First-principles data

GaSiO3 in P-31m was studied in r²SCANh, where its E_f equals -2.49 eV/atom.
Within Meep, on r²SCAN, bcc barium is found to have a wire-grid PER at 193 nm of -10.0 dB and a transmittance of the wire-grid polariser at a wavelength of 193 nm of 4 %.
lautite (CuAsS) was studied in r2SCAN, where its ρ_calc equals 4.90 g/cm³, its energy relative to competing phases equals -12 meV atom⁻¹, its cohesive energy of the solid equals 3.48 eV/atom and its DOS(E_F) equals 0.02 per eV per atom. Experimentally, CuAsS (lautite, Pna21) has a density of 4.9 g/cm³.
Within r2SCAN, orthorhombic Zr3PbO in No. 63 is found to have a ρ_ph(300 K) along the best-conducting direction (r2SCAN) of 107.42 μΩ cm, a maximum-to-minimum directional resistivity ratio from the r²SCAN functional of 2.13, a phonon contribution to the resistivity at 77 K (Ziman formula, r2SCAN meta-GGA) of 22.73 μΩ cm, a phonon-limited temperature coefficient of resistivity α (r2SCAN, 300 K) of 0.362 % per K, an electron transport lifetime τ_tr at 300 K (Drude model, r2SCAN) of 3.9 fs and a ħω_p (r²SCAN) of 3.08 eV.
Within r²SCAN+rVV10, Ca2V2O7 in P-1 is found to have a ρ_calc of 3.45 g/cm³, an energy relative to competing phases of -47 meV atom⁻¹ and a cohesive energy of the solid of 6.15 eV/atom.
Within r2SCAN, cubic zinc in No. 225 is found to have a net magnetic moment μ of 0.00 μB per atom.
orthorhombic Ca2NiGaO5 in No. 46 was studied in r2SCAN, where its ρ_calc equals 4.53 g/cm³, its energy relative to competing phases equals 13 meV atom⁻¹, its cohesive energy of the solid equals 5.22 eV/atom and its DOS(E_F) equals 0.08 per eV per atom.
rock-salt YSb in Fm-3m was studied in r2SCAN, where its ρ_calc equals 5.85 g/cm³, its energy relative to competing phases equals -307 meV atom⁻¹, its cohesive energy of the solid equals 4.73 eV/atom and its DOS(E_F) equals 0.11 per eV per atom. When it is measured, the density is 5.97 g/cm³ (cubic) and the cohesive energy is 911 kJ/mol (heats of formation).
Within r²SCANh, monoclinic LiTa3O8 in No. 15 is found to have an electronic part of the relative permittivity (ε_el) of 4.50, a lowest zone-centre optical mode frequency of 64 1/cm and a max. Gamma-point phonon frequency (incl. LO/TO splitting) of 927 1/cm.
Within r²SCANh, ZnAlAsSe in R3m is found to have a net magnetic moment μ of 0.00 μB per atom.
Y4TaN5 in I4 was studied in Eliashberg theory (on r²SCAN's linear response, with PBEsol's spin-orbit correction), where its Sommerfeld coefficient γ (r2SCAN, SOC-corrected where applicable) equals 7.92 mJ/(mol K²), its anisotropic Migdal–Eliashberg critical temperature T_c (r²SCAN, SOC-corrected where applicable) equals 2.6 K, its λ_e-ph equals 0.522, its isotropic Eliashberg T_c (r2SCAN, SOC-corrected where applicable) equals 2.6 K, its superconducting gap variation across the Fermi surface (r2SCAN, SOC-corrected where applicable) equals 35 % and its clean-limit London penetration depth (r2SCAN, with any spin-orbit correction) equals 52 nm.
Within DD-RSH-CAM with spin-orbit coupling, triclinic Al2Ge4O11 in No. 2 is found to have a calculated E_gap of 6.82 eV.
tetragonal Al2BiP(102) in No. 122 was studied in r2SCAN, where its specific surface energy equals 0.67 J m-2.
tetragonal NbCuSi(001) in No. 129 was studied in r2SCAN, where its specific surface energy equals 2.17 J m-2.
CaNbO3 in Pnma was studied in G0W0@r²SCAN, where its G0W0 band narrowing at the Fermi level (r2SCAN starting point) equals 8 %, its G0W0 occupied bandwidth (r2SCAN starting point) equals 0.94 eV and its quasiparticle residue Z_F at the Fermi surface in G₀W₀ starting from r2SCAN equals 0.598.
Within r2SCAN, ScNbO4 in Cmcm is found to have a ρ_calc of 4.68 g/cm³, an energy relative to competing phases of 50 meV atom⁻¹ and a cohesive energy of the solid of 6.95 eV/atom.
Sr2BiScO6 in P21/c was studied in r2SCAN, where its net magnetic moment μ equals 0.00 μB per atom.
Within r2SCAN, Sc4SnS2 in Cmcm is found to have a bulk elastic modulus of 89 GPa.
Within r²SCAN+rVV10, rhombohedral ScInS3(10-17) in No. 160 is found to have a specific surface energy of 0.66 J m-2.
Within optB86b-vdW, trigonal SnBi4Po7 in No. 164 is found to have a net magnetic moment μ of 0.00 μB per atom.
Ba3CoO5 in P4/ncc was studied in r2SCAN, where its average volume per atom equals 17.2 A^3/atom.
monoclinic Ag2In2GeS6 in No. 9 was studied in r2SCAN, where its shear modulus G equals 17 GPa and its Young's modulus E equals 45 GPa.
Within r²SCAN+rVV10, rhombohedral HgCdTe2(01-15) in No. 160 (remark: may be polar) is found to have a specific surface energy of 0.39 J m-2.
monoclinic SrLaMnTaO6 in No. 7 was studied in r²SCAN+U, where its calculated E_gap equals 3.04 eV.